DFT results

hybrid DFT (HSE06) predicts that La2CrCoO6 (R-3) has a cell volume per atom of 11.7 Å3/atom.

DFT (r2SCAN) gives MgGa2As2O7 (R32) a cell volume per atom of 13.6 Å3/atom.

DFT (r2SCAN) gives LiBiS2 (R-3m) a cell volume per atom of 28.0 Å3/atom.

DFT (LDA) gives KCaBN2 (I-4m2) a cell volume per atom of 19.5 Å3/atom.

TPSS predicts that CaYAuAg (F-43m) has a cell volume per atom of 23.4 Å3/atom.

DFT (r2SCAN) gives ordered Ba0.5Sr0.5SeO3 (R-3) a cell volume per atom of 18.0 Å3/atom.

rigid-ion Morse (force field) gives TiSiO4 (I-4) (+1.5% biaxial strain in the (001) plane) a cell volume per atom of 20.2 Å3/atom.

sX-LDA predicts that H4SnNBr3 (R3) has a cell volume per atom of 20.6 Å3/atom.

DFT (r2SCAN) gives InGa2AlSb4 (C2/m) a cell volume per atom of 25.0 Å3/atom.

hybrid DFT (HSE06) gives InGa2BN4 (R3m) a cell volume per atom of 11.0 Å3/atom.

MS2 gives ScHf4Ti (Amm2) a cell volume per atom of 21.1 Å3/atom.

DFT (r2SCAN) gives TaCu (Cmcm) a cell volume per atom of 14.8 Å3/atom.

AM05 gives Mg3TeS2 (Cmc2_1) a cell volume per atom of 26.5 Å3/atom.

PET-OMAD-S (machine-learned potential) gives ordered Ga0.5Al1.5BSb3 (P3m1) a cell volume per atom of 25.0 Å3/atom.

WC predicts that BaMgZnGa2 (F222) has a cell volume per atom of 23.1 Å3/atom.

PET-OMat-S (machine-learned potential) gives Sn3PbSe2Te2 (Fmm2) a cell volume per atom of 31.9 Å3/atom.